Task: estimate the SevenNet-l3i5 (machine-learned potential) result for a neutral F interstitial in Cu<sub>2</sub>O<sub>4</sub>Zn [Fddd] (28-atom cell, from the pure elements).
Answer: defect formation energy 0.13 eV

Q: What does PET-OMAD-S (machine-learned potential) give for a neutral Au-on-In antisite (11-fold site) in RbAu4In6 [P-6m2] (33-atom cell, from the pure elements)?
A: The defect formation energy is 0.39 eV.

Q: What does vdW-DF-cx give for the neutral Hf vacancy (next to 3 C and 3 N) in CHf<sub>3</sub>N<sub>2</sub> [P-3m1] (24-atom cell, from the pure elements) (remark: doubtful: it includes the strain energy of another functional's geometry)?
A: The defect formation energy is 5.04 eV.

Q: What does MS2 give for the neutral Ga vacancy (site 3 of 3) in Ga<sub>7</sub>Te<sub>10</sub> [R32] (34-atom cell, Te-rich) (remark: doubtful: it includes the strain energy of another functional's geometry)?
A: The defect formation energy is 1.02 eV.

Q: What does DFT-LDA give for the neutral S vacancy (site 1 of 4) in ordered Sn<sub>0.25</sub>Ge<sub>0.75</sub>S [Pm] (32-atom cell, from the pure elements) (remark: doubtful: it includes the strain energy of another functional's geometry)?
A: The defect formation energy is 2.38 eV.

Q: What does MACE-MPA-0 (machine-learned potential) give for the neutral Sc vacancy in ordered Sc<sub>0.5</sub>Al<sub>0.5</sub>N [R3m] (28-atom cell, from the pure elements)?
A: The defect formation energy is 8.15 eV.

Task: estimate the r²SCAN result for the neutral N vacancy (site 6 of 6) in AlIn<sub>2</sub>N<sub>3</sub> [P3m1] (36-atom cell, from the pure elements).
Answer: defect formation energy 3.94 eV

Q: What does PBE+D3 give for a neutral Cl-on-Li antisite in CdCl<sub>8</sub>Li<sub>4</sub>Na<sub>2</sub> [I4/mmm] (30-atom cell, from the pure elements) (remark: doubtful: it includes the strain energy of another functional's geometry)?
A: The defect formation energy is 3.90 eV.

Q: What does GGA-PBEsol give for the neutral Rb vacancy in As<sub>5</sub>O<sub>9</sub>Rb<sub>3</sub> [P31m] (34-atom cell, from the pure elements)?
A: The defect formation energy is 4.14 eV.

Task: estimate the GGA-PBEsol result for a neutral Pt-on-Ti antisite in half-Heusler PtSnTi [F-43m] (24-atom cell, from the pure elements).
Answer: defect formation energy 3.37 eV

Q: What does DFT-LDA give for a neutral N-on-Al antisite (site 3 of 3) in Al<sub>3</sub>Ga<sub>2</sub>InN<sub>6</sub> [Pm] (24-atom cell, from the pure elements) (remark: doubtful: it includes the strain energy of another functional's geometry)?
A: The defect formation energy is 8.58 eV.

Q: What does GGA-PBE give for a neutral N-on-Al antisite in 2H-aluminum nitride (36-atom cell, Al-rich) (remark: doubtful: it includes the strain energy of another functional's geometry)?
A: The defect formation energy is 12.51 eV.

Q: What does GGA-PBEsol give for the neutral Li vacancy in Li<sub>2</sub>O (lithium oxide) [R-3m] (under +1.6% of biaxial strain in the (111) plane, 24-atom cell, O-rich)?
A: The defect formation energy is 0.88 eV.

Q: What does vdW-DF-cx give for the neutral Se vacancy in Cd<sub>2</sub>HgS<sub>2</sub>Se [P3m1] (under +1.6% of biaxial strain in the (0001) plane (on the ordered crystal's own axes), 24-atom cell, from the pure elements)?
A: The defect formation energy is 1.99 eV.

Q: What does GGA-PBE give for the neutral Y vacancy in YAl<sub>2</sub> (yttrium dialuminide) [Fd-3m] (24-atom cell, Y-rich) (remark: doubtful: it includes the strain energy of another functional's geometry)?
A: The defect formation energy is 1.98 eV.

Q: What does GGA-PBE give for a neutral Ge-on-Zr antisite (site 1 of 2) in ordered ZrGe<sub>0.5</sub>Si<sub>0.5</sub>O<sub>4</sub> [I-4] (24-atom cell, from the pure elements)?
A: The defect formation energy is 7.53 eV.